DFT (r2SCAN) run on GeTe (germanium(II) telluride) [F4̄3m, cubic] (remark: doubtful: it includes the strain energy of another functional's geometry) finished: formation energy = 0.3 eV atom⁻¹; vs lab value: GeTe (R3m): formation enthalpy -7.8 kcal/mol (298 K)
rSCAN run on Pb₃Sn₂S₅ [C2/m, monoclinic] (remark: doubtful: it includes the strain energy of another functional's geometry) finished: formation energy = -0.6 eV atom⁻¹
PBE+U run on NaLiFe₂F₇ [Imma, orthorhombic] finished: formation energy = -2.8 eV atom⁻¹
rev-vdW-DF2 run on ordered WS₁.₅Se₀.₅ [P3m1, trigonal] finished: formation energy = -0.6 eV atom⁻¹
DFT-PBE run on SmCoIn₃ [P4/mmm, tetragonal] finished: formation energy = -0.2 eV atom⁻¹
DFT-PBE run on LaZrGa2Pb2 [Amm2] finished: formation energy = -0.3 eV atom⁻¹
PW91 run on In₄ScAlN₆ [P3m1, trigonal] (remark: doubtful: it includes the strain energy of another functional's geometry) finished: formation energy = -0.4 eV atom⁻¹
DFT (LDA) run on In₃Al₃PSb₅ [P3m1, trigonal] finished: formation energy = -0.1 eV atom⁻¹
DFT (r2SCAN) run on TiV₃O₈ [Pmmm, orthorhombic] (remark: doubtful: it includes the strain energy of another functional's geometry) finished: formation energy = -2.8 eV atom⁻¹
DFT-PBE run on Y₂PdNi₂ [P4/mbm, tetragonal] finished: formation energy = -0.6 eV atom⁻¹
SevenNet-l3i5 (machine-learned potential) run on Pt₃PdSi₄ [Pm, monoclinic] finished: formation energy = -0.7 eV atom⁻¹
vdW-DF-cx run on MoP (molybdenum monophosphide) [Fm3̄m, cubic] finished: formation energy = 0.0 eV atom⁻¹
DFT (LDA) run on ordered W₀.₅Mo₀.₅S₁.₅Se₀.₅ [P3m1, trigonal] finished: formation energy = -1.0 eV atom⁻¹
DFT-PBEsol run on ordered Ge₂.₅Si₀.₅N₄ [I4̄, tetragonal] (remark: doubtful) finished: formation energy = -0.3 eV atom⁻¹
BLYP run on Ta₂NbWRu₄ [P4mm, tetragonal] (remark: doubtful: it includes the strain energy of another functional's geometry) finished: formation energy = -0.1 eV atom⁻¹
MACE-MPA-0 (machine-learned potential) run on Ca₂Ir₂O₅ [P4/mmm, tetragonal] finished: formation energy = -1.5 eV atom⁻¹
DFT (r2SCAN) run on OsFe₃B₈ [Amm2, orthorhombic] finished: formation energy = -0.1 eV atom⁻¹
PBE+D3(BJ) run on CoSnH₃ [Cmcm, orthorhombic] finished: formation energy = 0.2 eV atom⁻¹
DFT (LDA) run on NbReS₃Se [P3m1, trigonal] (remark: doubtful: it includes the strain energy of another functional's geometry) finished: formation energy = -0.8 eV atom⁻¹
rev-vdW-DF2 run on B2 AlRu finished: formation energy = -0.6 eV atom⁻¹; vs lab value: formation enthalpy -120 kJ/mol
DFT-PBE run on CuCdC₂O₆ [R3̄, rhombohedral] finished: formation energy = -1.2 eV atom⁻¹
DFT (r2SCAN) run on NiCoN₂Cl₂ [Amm2, orthorhombic] (remark: not the ground state; doubtful: it includes the strain energy of another functional's geometry) finished: formation energy = 0.3 eV atom⁻¹
LAK run on GaAlAsSb [P3m1] finished: formation energy = -0.3 eV atom⁻¹
DFT (r2SCAN) run on MnNbO4 [P2/c] (remark: not the ground state) finished: formation energy = -2.6 eV atom⁻¹